Computed values

| formula | case | method | remark | result |
|---|---|---|---|---|
| inward diffusion of O at the Si-terminated C54-TiSi2(111) surface | axes a < b < c, the most weakly bound atom of an adsorbed layer of 4.4 O atoms/nm² (3 per cell), with the others left on the surface, from its most stable site on the surface to that up to 2.15 Å deep | rev-vdW-DF2 + harmonic transition-state theory | not checked against measurements; the clean surface is partly reconstructed | decadic logarithm of the 200 °C rate coefficient in s⁻¹ -2.5; decadic logarithm of the 300 °C rate coefficient in s⁻¹ 0.2; decadic logarithm of the 400 °C rate coefficient in s⁻¹ 2.1 |
| the gas-phase reaction Al(N(CH3)2)I2 → AlHI2 + CH3NCH2 | - | transition-state theory on ωB97M-V//PBE0-D3(BJ) with Lindemann falloff | this method missed its lab check on main-group rates; the saddle lies below the separated products | lg(k/s⁻¹) at 300 °C in 100 Pa of N₂ -1.7 |
| gas-phase reaction CH3CH(CH3)CHC(CH3)CH3 → Hdmpd + H2 | Hdmpd: 2,4-dimethyl-1,3-pentadiene | transition-state theory on ωB97M-V//PBE0-D3(BJ) with Lindemann falloff | this method missed its lab check on main-group rates | lg(k/s⁻¹) at 300 °C in 100 Pa of N₂ -12.2 |
| H out-diffusion at the Ir(100) surface | H areal density 1.7 × 10¹⁴ cm⁻², depth 2.15–4.3 Å → 0–2.15 Å, lowest-energy subsurface site in each range, w/o tunneling | BEEF-vdW + harmonic transition-state theory on rescaled rev-vdW-DF2 geometries and vibrations | the real surface reconstructs, unlike this one | decadic logarithm of the 200 °C rate coefficient in s⁻¹ 6.9; decadic logarithm of the 300 °C rate coefficient in s⁻¹ 7.9; decadic logarithm of the 400 °C rate coefficient in s⁻¹ 8.5 |
| outward diffusion of C at the Si-terminated NiSi2(111) surface | 2.0 C atoms/nm², from its most stable site up to 2.58 Å deep to that on the surface | r²SCAN+rVV10 + harmonic transition-state theory on rescaled rev-vdW-DF2 geometries and vibrations | not checked against measurements | decadic logarithm of the 200 °C rate coefficient in s⁻¹ 8.7; decadic logarithm of the 300 °C rate coefficient in s⁻¹ 9.5; decadic logarithm of the 400 °C rate coefficient in s⁻¹ 10.0 |
| organosilicate glass (SiCOH) with one methyl group to three Si (modelled as Si30C10O55H30) | reaction Si-CH3 + HF → Si-F + CH4 of one molecule with one Si-CH3 bond, at one 1.84 Å bond picked for a low transition state, with the attacked Si bonded to 3 O and 1 C, and the leaving C to 3 H and 1 Si at angles of 110°, 111° and 112° to the bond | transition-state theory on r²SCAN+rVV10 | not checked against measurements; the glass is a bond-switching model; may be several orders of magnitude too high; no tunnelling or back reaction | base-10 logarithm of the unimolecular rate constant in s⁻¹ for reaction of the pre-reactive complex at 25 °C -14.1; log10 of the rate in s⁻¹, normalized per bond, at the equilibrium gas loading for 1 bar and 25 °C -14.6 |
| H migration (outward) at ScSi(010) (Sc termination) | axes c < a < b, 1.7 H atoms/nm², from its most stable site up to 2.15 Å deep to that on the surface, no tunneling | rev-vdW-DF2 + harmonic transition-state theory | not checked against measurements | decadic logarithm of the 200 °C rate coefficient in s⁻¹ 6.7; decadic logarithm of the 300 °C rate coefficient in s⁻¹ 7.8; decadic logarithm of the 400 °C rate coefficient in s⁻¹ 8.6 |
| GeS₂ in non-crystalline form | reaction Ge-S + H2O → Ge-OH + H-S of one molecule with one Ge-S bond, one site selected for a low-lying transition state and product, d(Ge–S) = 2.14 Å, ∠Ge–S–Ge = 100°, attacked Ge with 3 S neighbors, leaving S with 2 Ge | transition-state theory on r²SCAN+rVV10 | not checked against measurements; a learned potential made the glass; may be several orders of magnitude too high; the attacked bond doesn't fully break; no tunnelling or back reaction | base-10 logarithm of the unimolecular rate constant in s⁻¹ for reaction of the pre-reactive complex at 25 °C -6.6; log10 of the rate in s⁻¹, normalized per bond, at the equilibrium gas loading for 1 bar and 25 °C -6.6 |
| hydrogenated amorphous silicon carbonitride (SiCN:H) with 21% H (modelled as Si46N32C26H28) | reaction Si-H + NH3 → Si-NH2 + H2 of one molecule with one Si-H bond, at one 1.48 Å bond picked as typical, with the attacked Si bonded to 1 H, 1 N and 2 C, and the leaving H to 1 Si | transition-state theory on r²SCAN+rVV10 | not checked against measurements; the glass is a bond-switching model; this glass's gap and easiest reactions may be those of defects; may be several orders of magnitude too high; no tunnelling or back reaction | base-10 logarithm of the unimolecular rate constant in s⁻¹ for reaction of the pre-reactive complex at 25 °C -25.5; log10 of the rate in s⁻¹, normalized per bond, at the equilibrium gas loading for 1 bar and 25 °C -26.4 |
| SiO₂ in non-crystalline form | reaction Si-O + H2O → Si-OH + H-O of one molecule with one Si-O bond, a single 1.65 Å bond, picked for its low product energy, between the attacked Si (bound to 4 O) and the leaving O (bound to 2 Si, bond angle 157°) | transition-state theory on r²SCAN+rVV10 | not checked against measurements; a learned potential made the glass; may be several orders of magnitude too high; no tunnelling or back reaction | base-10 logarithm of the unimolecular rate constant in s⁻¹ for reaction of the pre-reactive complex at 25 °C 6.6; log10 of the rate in s⁻¹, normalized per bond, at the equilibrium gas loading for 1 bar and 25 °C -1.4 |
| the gas-phase reaction Al(CH2CHCH2)Cl2 → Al(CH2CHCH)Cl + HCl | - | transition-state theory on ωB97M-V//PBE0-D3(BJ) with Lindemann falloff | this method missed its lab check on main-group rates; the saddle lies below the separated products | lg(k/s⁻¹) at 300 °C in 100 Pa of N₂ -7.8 |
| outward diffusion of C at the Ru/Si-terminated CsCl-type RuSi(110) surface | 1.4 C atoms/nm², from its most stable site up to 2.15 Å deep to that on the surface | rev-vdW-DF2 + harmonic transition-state theory | not checked against measurements | decadic logarithm of the 200 °C rate coefficient in s⁻¹ 11.3; decadic logarithm of the 300 °C rate coefficient in s⁻¹ 11.7; decadic logarithm of the 400 °C rate coefficient in s⁻¹ 11.9 |